PtRuCo₅Nb₅ (space group Imm2) was studied in DFT (r2SCAN), where its average nearest-neighbor distance around Co (CN = 13) equals 2.799 Å.